Simulation summary

Calculations on Mo4UC4 (I4/m) with mBEEF (remark: doubtful: it includes the strain energy of another functional's geometry) yield a formation energy of -0.11 eV/atom.

With mTASK, we obtain for ordered Sr0.2Ca0.8Ag (P4/mmm) a N(E) within ~0.2 eV of EF of 0.619 states/eV per atom.

Calculations on VKN2 (Fd-3m) with HSE06 hybrid DFT yield an atomic volume of 17.1 Å³/atom.

Calculations on VNbBr6 (P-31m) with r2SCAN+D3(BJ) yield a net magnetic moment μ of 0.25 μB/atom.